monoclinic Mg2Cd2STe3 in Cm, #8, (010) surface, d_slab = 11.1 Å / HSE06 / electron affinity χ: 3.5 eV
orthorhombic Cd4ZnS4Te in Imm2, #44, (100) surface, d_slab = 8.3 Å / r²SCAN / electron affinity χ: 4.0 eV
hexagonal YbCuSb in P6_3mc, #186, (11-20) surface, d_slab = 4.5 Å / HSE06 (remark: doubtful: this k-mesh is coarse for a metal; 4f levels left out) / electron affinity χ: 2.9 eV
tetragonal CdHg4SSe4 in I-4m2, #119, (100) surface, d_slab = 6.4 Å / PBEsol / electron affinity χ: 4.6 eV
tetragonal CuAlSe2 in P4_2/m, #84, (101) surface, d_slab = 4.2 Å / PBEsol+D3(BJ) / electron affinity χ: 3.6 eV
trigonal TiSn2S6 in P-31m, #162, atomically thin sheet, 1L / HSE06+D3 / electron affinity χ: 5.9 eV
rhombohedral Hf3TiSe8 in R-3m, #166, atomically thin sheet, number of layers: 2 / r2SCAN+rVV10 / electron affinity χ: 5.3 eV
tetragonal K2MnI5 in I4mm, #107, (100) surface, d_slab = 8.3 Å / HISS / electron affinity χ: 5.9 eV
rhombohedral FrRuF6 in R-3m, #166, (11-20) surface, d_slab = 8.1 Å / r²SCAN / electron affinity χ: 6.1 eV
tetragonal ScCuOS in P4/nmm, #129, (101) surface, d_slab = 16.5 Å / r²SCAN / electron affinity χ: 2.9 eV
orthorhombic Pb2CdS3 in Imm2, #44, (100) surface, d_slab = 4.2 Å / PBEsol / electron affinity χ: 3.3 eV
orthorhombic Sn2Te3 in Pnma, #62, atomically thin sheet, 1L / HSE12 / electron affinity χ: 4.8 eV
CsHg2GaSe4, (001)-oriented film, around 9 Å in thickness, indices relative to the ordered structure's axes, outermost Hg exchanged for Cd / HISS / electron affinity χ: 3.5 eV
monoclinic W2S2SeTe in Cm, #8, atomically thin sheet, number of layers: 2 / N12-SX (remark: doubtful) / electron affinity χ: 4.9 eV
monoclinic In3SbS6 in P2_1/m, #11, (010) surface, d_slab = 5.8 Å / rMS-RPBEl / electron affinity χ: 4.6 eV
rhombohedral KMg2Cd2As3 in R-3m, #166, (11-20) surface, d_slab = 6.6 Å / r²SCAN / electron affinity χ: 3.6 eV